Computed values

Q: What does r2SCAN+rVV10 give for ZrCp(NMe2)3 adsorbed on bare AlN(10-10) (adsorbed as the whole molecule, 0.59 per square nanometre) (remark: partly dissociated, with a bond stretched by over 18%; at best metastable, as a reacted form is lower in r2SCAN+rVV10)?
A: The shortest bond from adsorbate Zr to surface N is 2.24 Å, the shortest bond from adsorbate N to surface Al is 1.90 Å, the largest change in Zr-N bond length on adsorption is 0.474 Å, the largest change in Zr-C bond length on adsorption is 0.139 Å and the largest change in C-N bond length on adsorption is 0.040 Å.